Crystal	Symmetry	Case	Method	Ionization potential [eV]
Y$_{2}$NiF$_{8}$(110) surface	#12	11.0 Å film	HSE03	7.6
BaIn2Te4	P4/nbm	(100) surface, 12.7 Å film	HSE12	6.1